Simulation summary

formula, symmetry, system, functional, remark, result
amorphous In-Ga-Zn oxide (In:Ga:Zn = 2:1:2), -, "Zn atom (bonded to 5 O; 3.98 Å from the defect) at an O vacancy (charge 0; the missing O was bonded to 2 In, 1 Ga and 1 Zn; nearest metals Zn at 1.5 Å, In at 1.9 Å, Ga at 2.5 Å, In at 2.6 Å and Zn at 3.1 Å)", r2SCAN, such values missed their lab check; a learned potential made the glass, QCC C_Q for Zn-67 14.4 MHz; ηQ 0.18
(2×2) phase of fcc-site O on Ir(111) at 1/4 ML coverage, -, "C atom (in CH3Zn; bonded to 3 H and Zn) of reacted ZnMe2 (split into CH3Zn (on Ir) and CH3 (on Ir)), coverage 0.98 per nm²", r²SCAN ΔSCF on r²SCAN+rVV10 geometries, "its lab check passed, but had no case like this; other products may be lower", "EB(C 1s) (EF = 0, calibrated to one experimental line) 282.63 eV"
interstitial O in amorphous Ga-Zn oxide (Ga:Zn = 1:2), -, "at a site where it rests at charge 0 as a peroxide ion, with O bonded to Zn at 1.97 Å, Zn at 2.04 Å, Zn at 2.20 Å, and O bonded to Zn at 2.01 Å, Ga at 2.20 Å, Zn at 2.50 Å, Fermi level at the conduction band minimum, against ½O2", HISS, "a learned potential made the glass; not checked against measurements, and a related check on crystals missed; one site in one model; includes a lasting rearrangement of the glass", "E_form, charge state -2 -2.15 eV"
Ru(0001)-(2×2) with 0.25 ML of O in hcp sites, -, "surface Ru atom (bonded to O and 9 Ru, and to Si of the adsorbate; 1.2 Å below the adsorbate-free surface's top heavy atom; one of 2 alike) beside reacted Si2Cl6 (split into Cl4Si2 (on O and Ru) and 2 × Cl (on Ru)), coverage 0.99 per nm²", PBEsol ΔSCF on r²SCAN+rVV10 geometries, "its lab check passed, but had no case like this; other products may be lower", "EB(Ru 3d5/2) (EF = 0, calibrated to one experimental line) 279.77 eV; ΔBE(Ru 3d5/2) vs. the substrate peak -0.22 eV"
gaseous SiBr⁻, -, "triplet, anion of: bromosilylidyne radical", B2GP-PLYP-D3(BJ)//ωB97X-D3(BJ), "the singlet is spin-contaminated, so the true gap is probably about twice this", S–T gap E_singlet − E_triplet (without ZPVE) 0.24 eV
pyridine adsorbed on bare rutile TiO2(110), -, "coverage 0.87 per nm², intact", r²SCAN+rVV10, -, "adsorbate charge state from Bader charge analysis (net charge, electron gain negative) 0.11 e; VL shift upon adsorption -1.34 eV"
"Si3N4(0001) (β phase, NH2: 6.0 nm⁻², NH: 6.0 nm⁻²)", -, "C atom (in C6H23HfN6Ti; bonded to 3 H and N; one of 6 alike) of the adsorbed product of the step Hf-N-H* + Ti(NMe2)4 → Hf-N-Ti(NMe2)3* + HNMe2 (earlier: HfCl4 binds at N-H and loses Cl as HCl, then NH3 replaces the grafted group's Cl with NH2, releasing HCl (three times)), coverage 0.67 per nm²", HSE06 ΔSCF on r²SCAN+rVV10 geometries, "its lab check passed, but had no case like this; the product may have lower forms", "C 1s BE (vs. E_vac of the adsorbate-free surface, one-point calibration to experiment) 288.99 eV"
CH2C(C)O adsorbed on the Mo (111) facet, -, -, rev-vdW-DF2, this method missed its lab check, "ΔE_form with CH4, H2O and H2 gases as the energy reference 1.77 eV"
AlN(10-10) slab with a single H adsorbed on every top-layer N and a single NH2 on every top-layer Al, -, "band of the C-H stretch of CH2 bonded to C and N (the 2nd highest in wavenumber of 3 such; one mode per cell) at the reacting site after the step N-H* + Hf(NEtMe)4 → N-Hf(NEtMe)3* + HNEtMe, 0.9 nm² cell", r²SCAN+rVV10, the product may have lower forms, mean length of the bonds involved in the stretch 1.101 Å
isolated Pb atom on free-standing monolayer h-BN with a 55-77 Stone-Wales defect, -, where it lands from below, r²SCAN+rVV10, the atom heals the defect, Pb Bader charge 0.03 e; Pb magnetic moment (Hirshfeld) 1.71 μB; M_tot 2 μB; d_min(Pb–N) 2.77 Å
hafnium(III) nitride, Fm-3m, "randomly distributed substitutional Si on Hf sites, 2.9 per 100 lattice sites, or 6% of the Hf sites, atoms at rest, averaged over directions", r²SCAN + Kubo-Greenwood on PBEsol geometries, not checked against measurements, ρ0 29.7 uOhm cm; ρ_res/c (c = defect concentration) 10 μΩ cm per % of sites
gas-phase insertion TiCpCl3 + SiCl2 → Ti(SiCl3)CpCl2, -, -, PW6B95-D3(BJ)//ωB97X-D3(BJ), the same calculation in ωB97M-V missed its lab check on activation energies, activation enthalpy at 298 K relative to the separated reactants on the singlet surface -21.9 kJ mol⁻¹